Computed values

SnGe5Si2 (Pmm2) by DFT (LDA) (remark: doubtful: it includes the strain energy of another functional's geometry) -> E_f 0.0 eV atom⁻¹
Si2Te (No. 63) by r²SCAN+rVV10 -> volume per atom 26 A^3/atom